Calculated properties

[PET-MAD-S 1.6 (machine-learned potential)] Hg7Se5Te2 [R-3m]: formation energy = -0.1 eV per atom
[r2SCAN+D3(BJ)-ATM] Mg3Cd2O5 [C2/m]: formation energy = -2.2 eV per atom
[DFT (PBEsol)] Cu5InP [P4/mmm]: formation energy = 0.0 eV per atom
[TM] FeB-type ZrGe (remark: doubtful: it includes the strain energy of another functional's geometry): formation energy = -1.0 eV per atom
[DFT (PBEsol)] Mg2CdZnTe4 [Cm]: formation energy = -0.6 eV per atom
[optB88-vdW] Ba2SrSeO6 [Fm-3m]: formation energy = -2.3 eV per atom
[r2SCAN meta-GGA] NbWAu2 [Pmmm]: formation energy = 0.2 eV per atom
[MACE-MPA-0 (machine-learned potential)] Ga5AlP4As2 [P3m1]: formation energy = -0.3 eV per atom
[RPA@r2SCAN] Sc2Co5IrB4 [Cmmm]: formation energy = -0.5 eV per atom
[DFT (PBEsol)] BaRaCaWO6 [F-43m]: formation energy = -2.9 eV per atom
[DFT (PBEsol)] Mn2OsSi [F-43m] (remark: not the ground state): formation energy = -0.3 eV per atom
[r2SCAN meta-GGA] ScGaO3 [C2/m]: formation energy = -2.7 eV per atom
[HSE06 hybrid DFT] Ca2GeTe2F2 [P-4m2]: formation energy = -2.1 eV per atom
[r2SCAN meta-GGA] CaRhO6I [P312]: formation energy = -1.3 eV per atom
[rev-vdW-DF2] HfAg5 [P4/mmm] (remark: doubtful: it includes the strain energy of another functional's geometry): formation energy = 0.0 eV per atom
[optB86b-vdW] Mg2Zn3S5 [I-4m2] (remark: doubtful: it includes the strain energy of another functional's geometry): formation energy = -1.2 eV per atom
[AM05] Sn2SeS [I4_1/amd]: formation energy = -0.5 eV per atom
[AM05] PbRhCl6 [R-3m] (remark: doubtful: it includes the strain energy of another functional's geometry): formation energy = -0.7 eV per atom
[r2SCAN+SOC] Zn3PtSn8 [Pm-3m]: formation energy = 0.0 eV per atom
[LDA+SOC] Sr2PtH4 [I4/mmm]: formation energy = -0.7 eV per atom
[r2SCAN meta-GGA] SrIrGe2 [R-3m]: formation energy = -0.6 eV per atom
[DFT-LDA] CaSb2 [Cmcm]: formation energy = -0.7 eV per atom
[r2SCAN+SOC] WAl5 [R-3c] (remark: doubtful: it includes the strain energy of another functional's geometry): formation energy = -0.2 eV per atom
[r2SCAN meta-GGA] BaLaHf2O5 [P4/mmm]: formation energy = -3.3 eV per atom
[AM05] CaNi2GaSi [I4mm]: formation energy = -0.6 eV per atom
[DFT-LDA] Lu2Ti2O7 [C2/m] (remark: doubtful: it includes the strain energy of another functional's geometry): formation energy = -3.6 eV per atom
[mBEEF] Sr2Mg2SiGe [P4mm]: formation energy = -0.5 eV per atom
[DFT (PBEsol)] Cd4Zn2Se3STe2 [C2]: formation energy = -0.5 eV per atom
[DFT (PBEsol)] LaGaAl [P6_3/mmc]: formation energy = -0.6 eV per atom
[DFT (PBEsol)] AgMn2GaTe4 [I-42m]: formation energy = -0.1 eV per atom
[rSCAN] CaAl2Te4 [I422] (remark: doubtful: it includes the strain energy of another functional's geometry): formation energy = -0.9 eV per atom
[optB86b-vdW] LaSrMgIn [F-43m] (remark: doubtful: it includes the strain energy of another functional's geometry): formation energy = -0.3 eV per atom